First-principles data

HSE06 predicts that RuLiF6 [R-3] has a theoretical VBM–CBM gap of 3.63 eV.